monoclinic As4Mg [P21/c, no. 14] | PET-OMat-S (machine-learned potential) | E_f -0.22 eV per atom; vs experimental value: As4Mg (P41212): formation enthalpy = -126 kJ/mol (298 K)
tetragonal C2CrTa [P4/mmm, no. 123] | DFT-HSE06 (remark: doubtful: it includes the strain energy of another functional's geometry) | E_f -0.28 eV per atom